Al7InMn3SrTe16 (P1) | HSE06 (remark: the magnetic order is undecided) | maximum magnetic moment on an individual atom: 4.55 μ_B | magnetization: 0.06 T | E(lowest non-FM order) − E(FM): -1 meV per magnetic atom